| compound | system | theory | remark | segregation energy at the most favorable segregation site, referenced to the lowest-energy bulk W site (negative means segregation is favorable) [eV] |
|---|---|---|---|---|
| Zn at the Σ5 (310)[001] symmetric tilt grain boundary in bcc W | 1.26 solute atoms per nm² | RPBE | the same calculation in r2SCAN missed its lab check | -0.52 |